Relaxed structures from a DFT study of Cd on Al's site at the threading mixed (a+c) dislocation in AlN (P63mc)

They can include metastable forms and reference structures, such as a clean host or a free molecule. Learned potentials proposed many of the starting structures, and made any amorphous part.

The defect in the dipole's cell (Al335CdN336, charge -1), relaxed in r2SCAN:
672
Lattice="18.421 -18.8895 1.8583 18.7425 18.8895 -2.6399 0 0 9.9566" pbc="T T T"
N 22.888 11.659 -1.551
N 16.704 11.74 -1.472
Al 27.488 7.24 -1.407
N 19.826 11.697 -1.429
N 15.296 14.498 -1.369
Al 25.934 9.857 -1.275
N 18.459 14.417 -1.253
N 21.548 14.377 -1.286
Al 24.435 7.208 -1.079
Al 13.498 9.946 -1.141
Al 26.079 4.577 -1.034
Al 15.111 7.205 -0.992
Al 22.872 9.873 -1.002
Al 24.455 12.522 -1.025
N 17.3 17.146 -0.974
N 20.382 17.095 -0.982
Al 18.259 7.214 -0.879
Al 21.367 7.202 -0.906
Al 16.653 9.921 -0.938
Al 19.784 9.895 -0.891
Al 15.136 12.655 -0.933
Al 16.836 4.515 -0.789
Al 19.96 4.518 -0.76
Al 23.039 4.519 -0.832
Al 18.295 12.6 -0.798
Al 21.4 12.57 -0.827
Al 34.504 0.981 -0.656
Al 31.46 1.175 -0.655
Al 24.86 1.853 -0.656
Al 27.913 2.035 -0.749
Al 18.688 1.819 -0.568
Al 21.778 1.819 -0.588
Al 16.944 15.332 -0.608
Al 20.058 15.283 -0.583
Al 29.57 -0.477 -0.474
N 32.062 4.813 -0.495
Al 23.597 -0.878 -0.361
Al 26.668 -0.8 -0.359
Al 18.893 18.009 -0.283
Al 33.444 3.734 -0.159
Al 25.464 -3.56 -0.084
Al 9.441 0.448 -0.067
N 30.383 -4.288 -0.003
N 7.101 4.415 -0.012
Al 28.654 -3.443 0.143
Al 6.55 0.775 0.055
Al 3.494 0.865 0.057
Al 27.195 -6.238 0.206
Al 13.181 -3.683 0.232
N 28.819 4.714 0.296
N 8.839 7.102 0.312
Al 5.434 3.536 0.388
Cd 30.612 3.553 0.425
N 10.378 4.27 0.488
N 27.42 7.282 0.471
N 10.409 9.919 0.473
Al 30.357 -6.123 0.563
N 8.712 -4.667 0.625
Al 8.623 3.432 0.607
N 25.886 9.895 0.609
Al 11.767 -6.374 0.698
Al 7.198 6.208 0.706
N 11.967 7.117 0.664
N 7.165 -7.272 0.785
N 26.01 4.561 0.843
N 24.403 7.217 0.806
N 13.521 9.945 0.776
N 32.634 -1.602 0.913
Al 29.004 6.401 0.87
N 15.125 7.193 0.921
N 22.844 9.892 0.89
N 24.404 12.566 0.862
Al 10.253 -9.02 0.962
Al 10.268 -3.883 0.99
N 13.679 4.411 0.972
N 18.266 7.208 1.024
N 21.36 7.202 0.989
Al 27.464 9.021 1.035
N 16.662 9.923 0.969
N 19.775 9.905 1.008
N 15.155 12.666 0.976
Al 32.228 -3.413 1.106
N 27.951 1.956 1.132
N 16.854 4.495 1.118
N 19.97 4.505 1.14
N 23.03 4.507 1.059
Al 10.364 6.125 1.052
N 18.283 12.618 1.105
N 21.367 12.597 1.07
Al 8.74 -6.417 1.195
N 5.813 -4.574 1.161
N 34.527 1.019 1.248
N 24.876 1.818 1.243
Al 11.938 8.975 1.208
N 31.487 1.294 1.251
N 12.504 1.611 1.336
N 15.61 1.762 1.322
N 18.706 1.8 1.335
N 21.795 1.799 1.313
Al 25.978 6.348 1.303
N 20.01 15.317 1.318
N 16.906 15.353 1.297
N 29.546 -0.541 1.378
Al 27.602 3.756 1.378
Al 13.556 6.258 1.427
Al 24.405 8.987 1.369
Al 13.516 11.786 1.371
N 7.792 -1.97 1.497
N 20.531 -0.909 1.546
N 23.611 -0.904 1.538
N 26.67 -0.842 1.533
Al 12.163 3.439 1.548
Al 22.926 6.305 1.549
Al 15.075 9.023 1.468
Al 22.905 11.653 1.538
N 4.72 -1.837 1.601
N 11.326 -1.327 1.637
N 14.359 -0.994 1.64
N 17.446 -0.919 1.577
Al 34.253 -0.805 1.597
Al 16.714 6.315 1.605
Al 19.838 6.311 1.641
Al 18.22 9.012 1.587
Al 21.329 8.99 1.556
Al 16.69 11.725 1.597
Al 19.824 11.687 1.65
N 18.851 18.048 1.615
N 22.334 -14.387 1.707
N 19.23 -14.338 1.712
Al 7.375 -3.751 1.723
N 22.352 -3.62 1.75
Al 15.323 3.582 1.726
Al 24.603 3.628 1.654
N 33.365 3.769 1.729
Al 15.259 14.453 1.693
N 16.214 -14.267 1.847
N 19.252 -3.614 1.763
N 25.485 -3.594 1.823
Al 31.29 -0.528 1.784
N 9.414 0.481 1.795
Al 18.451 3.613 1.786
Al 21.546 3.609 1.764
Al 18.434 14.391 1.82
Al 21.534 14.355 1.797
Al 18.842 -17.983 1.934
N 20.938 -11.684 1.867
N 24.085 -11.734 1.934
N 22.554 -9.018 1.94
N 20.945 -6.316 1.883
N 24.071 -6.321 1.931
N 16.18 -3.633 1.867
N 6.56 0.816 1.944
Al 26.502 1.001 1.894
N 17.844 -11.638 1.951
N 19.435 -8.988 1.954
N 17.849 -6.303 1.96
Al 4.383 -3.646 1.976
N 28.673 -3.477 2.042
Al 14.131 0.834 2.017
N 3.514 0.894 1.956
Al 17.203 0.897 2
Al 20.291 0.905 1.988
Al 23.385 0.916 1.955
Al 29.652 1.573 2.017
Al 33.063 1.984 2.012
N 16.35 -8.966 2.114
N 25.699 -9.025 2.069
N 27.222 -6.26 2.116
N 13.156 -3.755 2.099
Al 17.277 17.118 2.099
Al 20.355 17.07 2.094
Al 20.741 -15.298 2.206
N 14.783 -11.57 2.206
N 14.781 -6.336 2.177
Al 19.027 -1.803 2.219
Al 22.112 -1.801 2.201
Al 25.205 -1.76 2.221
Al 28.304 -1.618 2.228
Al 11.174 0.521 2.183
Al 17.687 -15.261 2.278
Al 15.954 -1.824 2.288
Al 9.492 -1.5 2.337
Al 6.339 -1.021 2.277
Al 3.234 -0.926 2.33
N 5.456 3.572 2.295
Al 19.374 -12.58 2.436
Al 22.476 -12.616 2.422
N 13.265 -8.961 2.427
Al 20.823 -4.507 2.388
Al 23.945 -4.496 2.419
Al 12.905 -1.967 2.397
Al 20.985 -9.902 2.51
Al 19.409 -7.199 2.525
Al 22.512 -7.21 2.504
N 30.407 -6.136 2.485
Al 17.747 -4.505 2.457
N 8.636 3.435 2.497
Al 16.313 -12.532 2.601
N 11.718 -11.587 2.634
Al 17.9 -9.877 2.603
Al 24.108 -9.928 2.562
Al 25.653 -7.192 2.616
N 11.714 -6.334 2.577
Al 27.124 -4.408 2.574
N 30.329 3.532 2.606
N 7.226 6.225 2.615
Al 16.348 -7.198 2.684
Al 14.722 -4.55 2.651
Al 8.192 1.59 2.652
Al 5.109 1.741 2.654
Al 2.028 1.801 2.652
Al 31.852 4.544 2.722
Al 27.249 -9.944 2.762
N 10.2 -8.984 2.842
N 10.143 -3.653 2.76
N 28.943 6.352 2.754
Al 14.842 -9.842 2.854
Al 28.802 -7.116 2.879
N 27.418 8.988 2.918
Al 13.299 -12.475 2.983
Al 13.295 -7.205 2.997
N 32.167 -3.447 2.982
N 10.419 6.125 2.974
N 8.685 -6.356 3.074
Al 11.704 -4.549 3.096
Al 30.421 -4.293 3.082
Al 7.1 4.375 3.051
N 11.973 8.961 3.125
Al 11.783 -9.855 3.239
N 25.917 6.314 3.192
N 27.472 3.646 3.256
N 13.584 6.243 3.338
N 24.365 8.971 3.258
N 13.543 11.79 3.288
Al 10.261 -7.245 3.44
N 12.144 3.449 3.441
Al 29.041 4.593 3.423
N 22.882 6.282 3.445
Al 8.808 7.09 3.373
N 15.092 9.019 3.379
N 22.887 11.659 3.428
N 34.223 -0.769 3.491
N 24.528 3.586 3.545
N 16.708 6.3 3.511
N 19.811 6.294 3.542
N 18.217 9.011 3.49
N 21.308 8.984 3.452
Al 10.381 9.915 3.535
N 16.704 11.74 3.506
N 19.826 11.698 3.549
N 7.277 -3.663 3.59
N 15.3 3.561 3.633
Al 10.422 4.297 3.573
Al 27.48 7.234 3.556
N 15.297 14.498 3.609
Al 8.831 -4.624 3.743
N 31.291 -0.548 3.655
N 18.415 3.587 3.689
N 21.494 3.577 3.663
Al 11.949 7.128 3.724
Al 25.933 9.857 3.703
N 18.459 14.417 3.725
N 21.548 14.377 3.692
N 18.863 -17.952 3.836
N 26.419 0.936 3.8
Al 13.498 9.945 3.838
Al 7.213 -7.252 3.883
N 4.317 -3.599 3.868
N 14.104 0.799 3.912
N 17.166 0.863 3.9
N 20.242 0.87 3.889
N 23.325 0.874 3.857
N 29.519 1.279 3.869
N 33.033 2.041 3.899
Al 26.047 4.578 3.936
Al 24.431 7.21 3.899
Al 32.636 -1.656 3.985
Al 13.656 4.453 4.033
Al 15.111 7.205 3.987
Al 16.653 9.921 4.04
Al 22.871 9.874 3.976
Al 24.455 12.522 3.953
Al 15.137 12.655 4.045
N 17.3 17.149 4.003
N 20.383 17.095 3.996
N 20.752 -15.27 4.109
N 18.984 -1.837 4.118
N 22.071 -1.836 4.102
N 25.166 -1.808 4.123
N 28.252 -1.706 4.128
N 11.155 0.553 4.058
Al 23.028 4.52 4.147
Al 18.258 7.215 4.099
Al 21.365 7.203 4.072
Al 19.783 9.896 4.087
N 17.669 -15.23 4.176
N 15.912 -1.863 4.184
N 9.431 -1.386 4.24
N 6.282 -0.966 4.181
N 3.181 -0.88 4.23
Al 27.88 2.013 4.229
Al 16.835 4.515 4.189
Al 19.956 4.519 4.219
Al 18.295 12.6 4.181
Al 21.4 12.57 4.152
N 19.372 -12.56 4.334
N 22.488 -12.593 4.325
Al 5.826 -4.596 4.259
N 20.793 -4.53 4.288
N 23.926 -4.521 4.326
N 12.885 -2.022 4.276
Al 34.49 0.983 4.329
Al 31.404 1.24 4.319
Al 24.848 1.847 4.319
N 20.98 -9.893 4.41
N 19.385 -7.207 4.421
N 22.503 -7.218 4.408
N 17.704 -4.533 4.351
Al 12.505 1.675 4.406
Al 15.594 1.792 4.397
Al 18.686 1.818 4.411
Al 21.773 1.818 4.39
Al 16.945 15.333 4.37
Al 20.058 15.283 4.395
N 16.292 -12.515 4.491
N 17.878 -9.871 4.497
N 24.119 -9.924 4.47
N 25.662 -7.208 4.529
N 14.661 -4.585 4.536
N 27.117 -4.45 4.491
Al 29.573 -0.507 4.491
N 8.141 1.653 4.543
Al 17.375 -17.041 4.56
N 16.304 -7.215 4.574
Al 7.739 -2.044 4.597
Al 20.513 -0.891 4.623
Al 23.595 -0.88 4.617
Al 26.664 -0.807 4.618
N 1.986 1.843 4.551
N 5.069 1.788 4.554
N 31.859 4.693 4.617
N 27.276 -9.955 4.679
N 14.794 -9.865 4.741
Al 4.688 -1.869 4.678
Al 11.294 -1.212 4.733
Al 14.345 -0.954 4.716
Al 17.43 -0.896 4.655
Al 18.895 18.009 4.695
Al 19.24 -14.372 4.796
Al 22.345 -14.416 4.782
N 28.832 -7.138 4.797
Al 19.238 -3.598 4.842
Al 22.333 -3.601 4.824
Al 33.396 3.718 4.827
Al 16.185 -14.315 4.94
N 13.221 -12.533 4.868
Al 20.944 -11.699 4.945
N 13.239 -7.233 4.882
Al 25.462 -3.564 4.894
Al 9.44 0.449 4.911
Al 17.858 -11.664 5.036
Al 24.076 -11.747 5.003
Al 19.439 -8.992 5.035
Al 22.545 -9.016 5.014
Al 17.851 -6.298 5.044
Al 20.936 -6.305 4.961
Al 24.053 -6.305 5.003
N 11.62 -4.631 4.964
N 30.381 -4.29 4.975
Al 16.178 -3.61 4.952
Al 6.549 0.776 5.033
Al 3.491 0.866 5.036
N 7.099 4.415 4.966
N 11.734 -9.877 5.121
Al 25.677 -9.024 5.136
Al 28.646 -3.455 5.118
Al 16.363 -8.985 5.203
Al 27.193 -6.243 5.185
Al 13.181 -3.684 5.211
Al 14.797 -11.651 5.294
N 10.202 -7.276 5.32
Al 14.8 -6.324 5.272
N 28.928 4.669 5.282
N 8.839 7.102 5.29
Al 5.431 3.537 5.365
N 27.419 7.266 5.435
Al 13.305 -8.991 5.521
Al 30.356 -6.124 5.541
N 10.377 4.27 5.466
N 10.409 9.919 5.451
N 8.712 -4.668 5.604
Al 8.621 3.432 5.585
Al 30.51 3.91 5.63
N 11.966 7.117 5.642
N 25.888 9.889 5.587
Al 11.769 -11.636 5.726
Al 11.766 -6.375 5.677
Al 7.197 6.208 5.684
N 7.165 -7.272 5.763
N 26.034 4.564 5.814
Al 29.001 6.416 5.839
N 24.406 7.214 5.786
N 13.52 9.945 5.755
N 24.405 12.564 5.84
Al 10.254 -9.024 5.942
N 32.642 -1.601 5.892
N 15.125 7.192 5.899
N 16.662 9.922 5.947
N 22.845 9.891 5.868
Al 10.268 -3.884 5.969
N 13.679 4.411 5.951
N 23.038 4.508 6.039
Al 10.364 6.125 6.03
N 18.267 7.208 6.003
N 21.361 7.201 5.967
Al 27.464 9.012 6.01
N 19.775 9.904 5.986
N 21.368 12.596 6.048
N 15.156 12.664 5.954
N 5.813 -4.574 6.139
Al 32.23 -3.415 6.082
N 27.942 1.95 6.106
N 16.855 4.495 6.097
N 19.972 4.505 6.119
N 18.283 12.617 6.083
Al 8.74 -6.419 6.173
N 34.512 1.024 6.233
N 31.453 1.349 6.216
N 24.876 1.822 6.219
Al 11.938 8.975 6.186
N 12.504 1.611 6.314
N 15.61 1.762 6.301
N 18.706 1.8 6.313
N 21.795 1.8 6.291
Al 25.98 6.348 6.288
Al 24.405 8.986 6.348
Al 13.516 11.785 6.349
N 20.011 15.316 6.296
N 16.906 15.351 6.275
N 29.555 -0.534 6.359
Al 27.61 3.744 6.358
Al 13.556 6.258 6.405
Al 15.075 9.023 6.446
N 17.331 -16.998 6.458
N 7.792 -1.97 6.476
N 20.531 -0.909 6.524
N 23.613 -0.902 6.516
N 26.673 -0.838 6.511
Al 12.163 3.438 6.527
Al 22.927 6.305 6.528
Al 21.33 8.989 6.534
Al 22.905 11.653 6.516
N 4.72 -1.837 6.579
N 11.326 -1.328 6.615
N 14.359 -0.995 6.618
N 17.446 -0.919 6.556
Al 34.259 -0.803 6.581
Al 24.616 3.633 6.632
Al 16.714 6.314 6.584
Al 19.839 6.311 6.62
Al 18.22 9.012 6.565
Al 16.69 11.724 6.576
Al 19.824 11.686 6.628
N 18.852 18.045 6.594
N 22.327 -14.387 6.686
N 19.211 -14.337 6.691
Al 7.376 -3.752 6.701
N 19.251 -3.615 6.741
N 22.352 -3.619 6.728
Al 31.317 -0.522 6.74
Al 15.324 3.582 6.705
Al 21.551 3.61 6.743
N 33.407 3.783 6.697
Al 15.26 14.45 6.672
N 16.154 -14.267 6.826
N 20.935 -11.685 6.845
N 16.179 -3.634 6.845
N 25.486 -3.593 6.802
N 9.414 0.481 6.773
Al 18.453 3.613 6.764
Al 18.435 14.39 6.798
Al 21.534 14.354 6.775
Al 18.836 -17.98 6.915
N 24.083 -11.734 6.913
N 17.835 -11.643 6.929
N 19.433 -8.99 6.932
N 22.553 -9.018 6.918
N 17.847 -6.307 6.938
N 20.945 -6.317 6.861
N 24.071 -6.32 6.909
N 6.559 0.815 6.922
N 3.514 0.894 6.934
Al 23.385 0.919 6.934
Al 26.491 1.002 6.879
Al 29.609 1.413 6.9
N 25.699 -9.025 7.047
Al 4.383 -3.646 6.954
N 28.674 -3.474 7.018
Al 14.132 0.833 6.995
Al 17.204 0.897 6.979
Al 20.291 0.905 6.966
Al 33.047 2.008 6.989
N 16.344 -8.975 7.092
N 27.222 -6.259 7.095
N 13.155 -3.757 7.078
Al 17.279 17.114 7.079
Al 20.356 17.068 7.072
Al 17.657 -15.255 7.248
Al 20.73 -15.296 7.183
N 14.767 -11.597 7.175
N 14.78 -6.339 7.156
Al 19.027 -1.803 7.197
Al 22.113 -1.8 7.179
Al 25.207 -1.759 7.198
Al 28.302 -1.622 7.207
Al 11.174 0.521 7.161
Al 15.954 -1.825 7.266
Al 9.492 -1.5 7.315
Al 6.339 -1.021 7.256
Al 3.234 -0.926 7.308
N 5.457 3.571 7.272
Al 19.37 -12.58 7.415
Al 22.474 -12.616 7.4
N 13.262 -8.967 7.405
Al 17.747 -4.506 7.435
Al 20.823 -4.507 7.366
Al 23.945 -4.495 7.397
Al 12.905 -1.968 7.375
N 30.406 3.745 7.414
Al 20.984 -9.902 7.488
Al 24.108 -9.928 7.541
Al 19.409 -7.2 7.503
Al 22.512 -7.21 7.482
N 30.407 -6.136 7.463
N 8.636 3.434 7.474
Al 16.308 -12.535 7.584
N 11.704 -11.583 7.6
Al 17.899 -9.88 7.581
Al 25.653 -7.192 7.595
N 11.713 -6.337 7.556
Al 14.722 -4.552 7.629
Al 27.125 -4.407 7.553
Al 8.192 1.59 7.63
Al 5.109 1.741 7.632
Al 2.028 1.801 7.629
N 7.227 6.226 7.594
Al 27.249 -9.944 7.74
Al 16.346 -7.203 7.662
N 10.143 -3.655 7.739
Al 31.979 4.65 7.671
N 28.949 6.384 7.714
Al 14.837 -9.853 7.829
N 10.199 -8.988 7.822
Al 13.284 -12.465 7.944
Al 28.802 -7.116 7.857
N 27.417 8.99 7.893
Al 13.295 -7.209 7.975
N 32.17 -3.451 7.957
Al 7.101 4.375 8.029
N 10.42 6.125 7.953
N 8.684 -6.358 8.051
Al 11.704 -4.552 8.074
Al 30.424 -4.295 8.061
N 11.973 8.961 8.103
Al 11.783 -9.854 8.222
N 27.507 3.65 8.209
N 25.928 6.314 8.175
N 24.366 8.97 8.237
N 13.584 6.243 8.316
N 13.543 11.79 8.266
Al 10.26 -7.247 8.419
N 12.144 3.449 8.419
Al 29.057 4.644 8.415
N 22.886 6.282 8.422
Al 8.809 7.09 8.351
N 15.092 9.019 8.357
N 21.309 8.983 8.43
N 34.224 -0.773 8.473
N 24.549 3.591 8.521
N 16.709 6.3 8.489
N 19.813 6.294 8.52
N 18.218 9.011 8.468
Al 10.381 9.916 8.513
N 7.277 -3.664 8.568
N 31.29 -0.564 8.611
N 15.301 3.561 8.611
N 21.501 3.579 8.641
Al 10.422 4.297 8.551
Al 8.831 -4.625 8.721
N 18.418 3.587 8.668
Al 11.949 7.128 8.703
N 18.86 -17.952 8.815
N 4.317 -3.601 8.846
N 23.334 0.879 8.835
N 26.442 0.95 8.781
N 29.576 1.343 8.799
Al 7.214 -7.256 8.861
N 14.105 0.8 8.89
N 17.167 0.864 8.878
N 20.246 0.872 8.867
N 33.044 2.04 8.873
Al 32.635 -1.669 8.963
N 11.155 0.553 9.036
Al 13.657 4.453 9.012
N 20.755 -15.27 9.085
N 17.68 -15.226 9.143
N 18.985 -1.835 9.096
N 22.073 -1.833 9.08
N 25.17 -1.801 9.099
N 28.257 -1.684 9.097
Al 5.827 -4.598 9.237
N 15.913 -1.862 9.162
N 9.432 -1.387 9.218
N 6.282 -0.967 9.159
N 3.182 -0.882 9.209
N 19.376 -12.558 9.312
N 22.49 -12.593 9.303
N 17.706 -4.53 9.328
N 20.794 -4.528 9.266
N 23.929 -4.518 9.304
N 12.885 -2.021 9.254
N 20.983 -9.892 9.388
N 24.12 -9.923 9.449
N 19.387 -7.205 9.399
N 22.505 -7.217 9.386
Al 12.505 1.675 9.384
Al 15.595 1.792 9.375
Al 17.373 -17.036 9.535
N 16.302 -12.503 9.471
N 17.883 -9.866 9.474
N 25.663 -7.205 9.508
N 14.662 -4.583 9.513
N 27.122 -4.442 9.469
N 8.142 1.653 9.521
N 1.99 1.842 9.528
N 5.071 1.788 9.532
N 16.308 -7.207 9.55
Al 7.739 -2.045 9.575
Al 17.431 -0.895 9.633
Al 20.514 -0.89 9.602
N 27.277 -9.955 9.657
N 14.806 -9.843 9.713
Al 4.689 -1.87 9.657
Al 11.295 -1.212 9.711
Al 14.346 -0.953 9.694
Al 19.249 -14.371 9.773
Al 22.347 -14.416 9.759
N 13.247 -12.449 9.8
N 28.833 -7.137 9.776
Al 19.24 -3.596 9.82
Al 22.335 -3.599 9.802
Al 16.221 -14.306 9.923
Al 20.947 -11.698 9.923
N 13.24 -7.227 9.859
Al 20.938 -6.303 9.939
N 11.62 -4.629 9.942
Al 16.18 -3.608 9.93
Al 17.868 -11.657 10.017
Al 24.077 -11.746 9.981
Al 19.443 -8.989 10.013
Al 22.547 -9.015 9.992
Al 17.854 -6.293 10.022
Al 24.055 -6.303 9.982
N 11.737 -9.865 10.103
Al 25.678 -9.023 10.114
Al 16.372 -8.973 10.182
Al 14.802 -6.32 10.249
Al 14.816 -11.618 10.279
N 10.202 -7.272 10.298
Al 13.31 -8.984 10.499
Al 11.788 -11.625 10.71
N 17.342 -16.998 11.432
